* interstitial H in the HfO₂/Si(001) interface region, 0.1 Å into the amorphous HfO2 from interface 2, the lower (001) face of Si against HfO2, bonded to 1 O at charge +1, bonded to 1 H at charge -1: HSE06 (remark: one site in one model; its rebonding leaves an atom further out short of a bond; the defect moves or rebonds away from this site; its depth differs with its charge; this method missed its lab check) effective U for charge state 0 -1.06 eV
* an Al vacancy near the interface of pseudomorphic Al0.25Ga0.75N on GaN(0001), 1.6 Å into the Al0.25Ga0.75N from interface 1, the Ga face, (0001), of GaN against Al0.25Ga0.75N, at a site bonded to 4 N: r²SCAN (remark: one site in one model; the same calculation in HSE06 missed its lab check) effective U for charge state -1 0.37 eV, effective U for charge state -2 0.32 eV
* Si vacancy close to the SiO₂/strained Si₀.₅Ge₀.₅(001) interface (in-plane lattice constant of Si), 7.9 Å deep in Si₀.₅Ge₀.₅ from interface 1, site coordinated by 2 Ge and 2 Si: HISS (remark: one site in one model; the same calculation in HSE06 missed its lab check) effective U for charge state -1 0.31 eV
* As vacancy near the interface of pseudomorphic In₀.₅Al₀.₅As on In₀.₅Ga₀.₅As(001), 3.7 Å deep in In₀.₅Ga₀.₅As from interface 1, site coordinated by 2 Ga and 2 In: HSE06 (remark: one site in one model; this method missed its lab check) effective U for charge state +2 -0.58 eV, effective U for charge state +1 1.36 eV
* oxygen interstitial near the heterointerface of an amorphous HfO₂ film on amorphous In₂O₃, 1.1 Å into the amorphous In2O3 from interface 2, bonded to 2 In + 1 O at charge +2, bonded to 1 Hf + 3 In at charge -2: r²SCAN (remark: one site in one model; includes a wider rearrangement of the stack; the defect moves or rebonds away from this site; not converged with the cell's size; the same calculation in HSE06 missed its lab check) effective U for charge state -1 -0.70 eV
* near-interface Ge vacancy in SiO₂/Ge(001), 0.8 Å into the Ge from interface 1, at a site bonded to 2 Ge + 2 O: HISS (remark: one site in one model; includes a wider rearrangement of the stack; the carrier is trapped on other atoms nearby; not converged with the cell's size; the same calculation in HSE06 missed its lab check) effective U for charge state 0 0.50 eV
* an O vacancy near the interface of amorphous Al2O3 on ZnO(11-20), 0.8 Å into the amorphous Al2O3 from interface 2, at a site bonded to 2 Al + 1 Zn: TASK (remark: one site in one model; includes a wider rearrangement of the stack; not converged with the cell's size; a lower structure may be missing; the same calculation in HSE06 missed its lab check) effective U for charge state +1 -1.12 eV
* V_O near the a-La₂O₃/a-SiO₂ interface, 3.1 Å from interface 1 in a-La₂O₃, coordinated by 4 La: r²SCAN (remark: one site in one model; a charge may be bound only by the small cell; the same calculation in HSE06 missed its lab check) effective U for charge state 0 0.26 eV
* gallium vacancy near the interface of SiO₂ with the two polar faces of Al₀.₂₅Ga₀.₇₅N, Al₀.₂₅Ga₀.₇₅N side of interface 1 (metal face (0001), against SiO₂), 3.2 Å deep, coordinated by 4 N: HISS (remark: one site in one model; the same calculation in HSE06 missed its lab check) effective U for charge state -1 0.41 eV
* interface-adjacent O vacancy for o-Hf₀.₅Zr₀.₅O₂(100) on a-Al₂O₃, in orthorhombic Hf₀.₅Zr₀.₅O₂, 5.8 Å from interface 2, at a mixed 2Hf/1Zr coordinated site: HISS (remark: one site in one model; the same calculation in HSE06 missed its lab check) effective U for charge state +1 0.45 eV
* tungsten vacancy near the interface of amorphous HfO₂ on monolayer WSe₂, monolayer WSe₂ side of interface 2, 3.2 Å in, site with 6 Se neighbours: TASK (remark: one site in one model; the carrier is trapped on other atoms nearby; the same calculation in HSE06 missed its lab check) effective U for charge state 0 0.44 eV
* near-interface N_O in an a-HfO₂/a-InGaZn₄O₇ stack, 4.0 Å from interface 2 in a-InGaZn₄O₇, coordinated by 1 Ga and 2 Zn: r²SCAN (remark: one site in one model; not converged with the cell's size; the same calculation in HSE06 missed its lab check) effective U for charge state +2 0.98 eV, effective U for charge state +1 -0.48 eV, effective U for charge state 0 0.52 eV
* nitrogen incorporated in place of oxygen in an amorphous oxide of In, Ga and Zn in the atomic ratio 2:3:1, in place of an O atom that had two Ga neighbors at 1.81 and 1.87 Å and one In neighbor at 2.25 Å: HISS (remark: a learned potential made the glass; not checked against measurements, and a related check on crystals missed; a single hole may be bound too weakly; one site in one model) effective U of the defect -0.26 eV
* oxygen interstitial near the heterointerface of an amorphous HfO₂ film on amorphous Al₂O₃, charge-dependent bonding (0: 2 Al + 1 O, -2: 3 Al), 4.9 Å within a-Al₂O₃ from interface 1: r²SCAN (remark: one site in one model; the defect moves or rebonds away from this site; not converged with the cell's size; its depth differs with its charge; the same calculation in HSE06 missed its lab check) effective U for charge state -1 -0.25 eV
* oxygen interstitial near the heterointerface of an amorphous HfO₂ film on amorphous SiO₂, 5.0 Å into amorphous SiO₂ from interface 1, bonded to 1 O + 1 Si at charge 0 and to 2 Si at charge -2: HISS (remark: one site in one model; the same calculation in HSE06 missed its lab check) effective U for charge state -1 0.11 eV
* carbon interstitial near the heterointerface of an amorphous Al₂O₃ film on amorphous InGaZn₄O₇, d = 1.8 Å into a-InGaZn₄O₇ (interface 1), coordination 3 O for charge +4 and 1 O + 2 Zn for charge 0: HSE06 (remark: one site in one model; not converged with the cell's size; its depth differs with its charge; this method missed its lab check) effective U for charge state +3 -1.55 eV, effective U for charge state +2 2.35 eV
* amorphous indium gallium zinc oxide (In:Ga:Zn = 2:1:1 in atomic ratio) with interstitial oxygen, at a site where it rests at charge 0 as a peroxide ion, with O bonded to In at 2.18 Å, Ga at 2.19 Å, In at 2.24 Å, and O bonded to In at 2.11 Å: r²SCAN (remark: a learned potential made the glass; not checked against measurements, and a related check on crystals missed; a single hole may be bound too weakly; one site in one model; a lower form of another sort isn't counted) effective U of the defect -0.92 eV
* near-interface O_i at the GaN(0001)/Al₂SiO₅ interface, 3.1 Å into the amorphous Al2SiO5 from interface 2, the N face, (000-1), of GaN against Al2SiO5, bonded to 1 Al + 1 O at charge +1, bonded to 1 Al + 1 Si at charge -2: TASK (remark: one site in one model; the defect moves or rebonds away from this site; the same calculation in HSE06 missed its lab check) effective U for charge state 0 1.71 eV
* O₂ as a molecular interstitial in an amorphous oxide with cation composition Ga:Zn = 5:1, mean over sites beside voids: DD-PBE0 (remark: a learned potential made the glass; not checked against measurements, and a related check on crystals missed) effective U of the defect 0.25 eV
* near-interface In vacancy at Al₂O₃ on cation-terminated In₀.₅Ga₀.₅As(001), 9.3 Å into the In0.5Ga0.5As from interface 2, the lower cation-terminated (001) face of In0.5Ga0.5As against Al2O3, at a site bonded to 4 As: r²SCAN (remark: one site in one model; the same calculation in HSE06 missed its lab check) effective U for charge state -2 0.28 eV
* near-interface Ge vacancy in HfO₂/Ge(001), 1.8 Å into the germanium beneath its HfO₂-covered top (001) surface (interface 1), position bonded to 4 Ge: HISS (remark: one site in one model; includes a wider rearrangement of the stack; not converged with the cell's size; the same calculation in HSE06 missed its lab check) effective U for charge state 0 -2.12 eV, effective U for charge state -1 0.34 eV, effective U for charge state -2 1.92 eV, effective U for charge state -3 -1.09 eV
* interstitial O near the interface of SiO2 on the polar faces of 4H-SiC, 2.2 Å into the 4H-SiC from interface 2, the C face, (000-1), of 4H-SiC against SiO2, bonded to 3 Si at charge +2, bonded to 1 C + 2 Si at charge -2: r²SCAN (remark: one site in one model; includes a wider rearrangement of the stack; involves a charge that breaks a bond of the interface's own; the defect moves or rebonds away from this site; its depth differs with its charge; the same calculation in HSE06 missed its lab check) effective U for charge state +1 0.93 eV, effective U for charge state 0 0.97 eV
* near-interface Si vacancy in SiO₂/Si(111), 1.9 Å from interface 1 into the Si, bonded to 4 Si atoms: TASK (remark: one site in one model; a nearby site is lower; a lower state of another sort isn't counted; the carrier is trapped on other atoms nearby; the same calculation in HSE06 missed its lab check) effective U for charge state -1 -0.19 eV
* interstitial H near the interface of SiO₂ on the polar faces of GaN, 1.6 Å into the amorphous SiO2 from interface 1, the Ga face, (0001), of GaN against SiO2, bonded to 1 O at charge +1, bonded to 1 Ga at charge -1: TASK (remark: one site in one model; the H stays a proton, with its electrons on the stack's own atoms; the same calculation in HSE06 missed its lab check) effective U for charge state 0 -1.32 eV